pristine W(110), Cl atom (in Cl3Si; bonded to Si) of the adsorbed product of the step SiCl4 → SiCl3* + Cl*, 0.88 nm⁻² coverage
functional: r²SCAN+rVV10
remark: the product may have lower forms
bond length Cl-Si: 2.07 Å
height above the adsorbate-free surface's top heavy atom: 4.0 Å

rock-salt PbSe (space group Fm-3m), La on Pb's site
functional: r²SCAN+rVV10
distance from the La atom to its nearest neighbour, Se (charge +1): 3.01 Å
displacement of the La atom from the lattice site (charge +1): 0.01 Å

trimethylgallium (TMGa) on clean Ru(10-10), non-dissociative adsorption, θ = 1.09 nm⁻²
functional: r²SCAN+rVV10
remark: this method missed its lab check; at best metastable, as a reacted form is lower in r2SCAN+rVV10
adsorption energy (negative if bound): -1.05 eV

hydroxylated monoclinic ZrO2(-111) with 4.5 bridging OH/nm², reaction O-H* + O-ZrBr3* → (O)2ZrBr2* + HBr (later ligand exchange; following O-H* + ZrBr4 → O-ZrBr3* + HBr; the grafted Zr is bonded to two O and one OH of the surface), 1.33 nm² slab cell
functional: transition-state theory on r²SCAN+rVV10
remark: this method missed its lab check on barriers; may be largely strain; the products lie above the transition state; the saddle may be that of another motion
log10 of the rate constant of crossing the barrier in s⁻¹ (from an intermediate, 100 °C): -13.2
log10 of the rate constant of crossing the barrier in s⁻¹ (from an intermediate, 200 °C): -7.6
log10 of the rate constant of crossing the barrier in s⁻¹ (from an intermediate, 300 °C): -3.9
log10 of the rate constant of crossing the barrier in s⁻¹ (from an intermediate, 400 °C): -1.4

SiH3(NiPr2) adsorbed on Si0.5Ge0.5(100)-(2×1), with one Cl on each dimer atom, coverage 0.82 per nm², intact
functional: r²SCAN+rVV10
remark: one random arrangement of the alloy; at best metastable, as a reacted form is lower in r2SCAN+rVV10
net Bader charge on the adsorbate: 0.02 e
vacuum level shift on adsorption: -0.19 eV

tetragonal SrTiO3 (space group I4/mcm), Ag on Ti's site, charge -2, spin 1/2, about Ci symmetry, nucleus: Ti with 6 O at 1.80 to 2.02 Å, 3.89 Å from the atom with the most spin, mean of 2 alike
functional: DD-PBE0 on HSE06 geometries
remark: not checked against measurements; some of the distortion may be the host's own
quadrupole coupling eQVzz/h of ⁴⁷Ti: -31.0 MHz

thermal ALD of Ni on Ni(111) from Ni(iPr-dad)2, then HI, then H2, doses: 10 Pa for 2 s then 100 Pa for 10 s then 100 Pa for 10 s, with 5 s purges, iPr-dad: 1,4-diisopropyl-1,4-diazabutadiene
functional: a mean-field microkinetic model on rev-vdW-DF2 (worse than guessing on published processes)
remark: this model missed its lab check; the model has no sink for the precursor's carbon, so any that stays limits growth; by-products leave only because the model's crowding weakens their binding; self-limited growth, with solid C favoured
net Ni growth per cycle (200 °C): 0.18 atoms/nm²

Ge–Ge bond rupture on HF2⁻ attack in aqueous medium (germanium represented by the cluster GeH2(GeH3)–GeH3), 4 extra explicit H2O, [etchant] = 1 M, direct route, no adduct
functional: r²SCAN-D4/SMD//B3LYP-D4
remark: this method missed its lab check; the change with temperature is unreliable; rough, as its top isn't a saddle; ωB97M-V's barriers for Ge and SiGe are far above those from measured etch rates
log10 of the Eyring rate per bond in s⁻¹ (80 °C, 1 mol/L of etchant): -9.7

a 6-atom Pd cluster on α-cristobalite SiO2(101) with 4.9 F per nm², lowest form found, unreacted with the surface
functional: r²SCAN+rVV10
remark: this method missed its lab check
binding energy per atom against free atoms (positive if bound): 2.36 eV
energy to split into adsorbed clusters of 3 and 3 atoms: 3.91 eV

amorphous In-Ga-Zn oxide (In:Ga:Zn = 1:4:1), Ga atom (neighbours O at 1.87, 1.88, 1.94 and 2.22 Å; H at 1.73 Å; nearest metal Zn at 2.99 Å; 1.73 Å from the defect) at an O vacancy holding two H (charge +2; as one H on metal and a hydroxyl; the missing O was bonded to 1 In, 1 Ga and 1 Zn; nearest metals Ga at 2.0 Å, In at 2.2 Å, Zn at 2.2 Å, Ga at 3.2 Å and Ga at 3.8 Å)
functional: r²SCAN
remark: not checked against measurements; a learned potential made the glass; without the cell's charged background, about 0.2 eV higher per unit of positive charge; with the core hole its sign may differ
initial-state Ga 1s binding-energy shift (relative to its element's mean in the defect-free film): 0.67 eV
initial-state Ga 1s binding-energy shift (relative to the same atom without the defect): 0.61 eV

Ge(100)-(2×1), with one OH and one H on each dimer, and every OH on the same side of the row, reaction O-H* + ZnEt2 → O-ZnEt* + C2H6 (first ligand exchange), 1.28 nm² cell
functional: RPBE//r²SCAN+rVV10
remark: not checked against measurements
adsorption energy before reaction (negative if bound): 0.43 eV
reaction energy (from the separated reactants to the separated products): -0.84 eV
reaction energy (from the separated reactants to the adsorbed products, before desorption): -0.67 eV
desorption energy of the gaseous product: -0.17 eV

amorphous oxide of Ga and Zn in the atomic ratio 1:2, O atom (bonded to 4 Zn; 2.69 Å from the defect) at an O vacancy with one H 2.6 Å away (charge -1; as H on metal; the missing O was bonded to 4 Zn; the metals nearest to the vacant site are Zn at 1.5 Å, Zn at 1.6 Å, Zn at 1.8 Å, Zn at 2.1 Å and Zn at 3.5 Å)
functional: r²SCAN
remark: such values missed their lab check; a learned potential made the glass; metals trap two of the electrons, and in HSE06 such forms are almost never as stable as charge +1
quadrupole coupling C_Q of ¹⁷O: -3.14 MHz
field-gradient asymmetry η: 0.53